DFT results

Q: What does r2SCAN give for InAl₂P₃ (Cc)?
A: The incompressibility is 83 GPa.

Q: What does r2SCAN give for Zn₂TeS (Cm)?
A: The highest principal lattice thermal conductivity (LTC) at 300 K from an r2SCAN phonon BTE calculation is 12.22 W m⁻¹ K⁻¹.